DFT results

Measurements on CoF2 (P42/mnm) find a formation enthalpy of -666 kJ/mol, or -2.3 eV/atom (tetragonal). According to r²SCAN-L, rutile cobalt(II) fluoride has a formation energy of -2.0 eV per atom.